Calculated properties

Calculations on CsRbBi2S4 in C2 (+1.2% shear strain between [100] and [010]) with HSE06 yield a lowest ω_opt(Γ) (< 0 if imaginary) of 35.20 1/cm.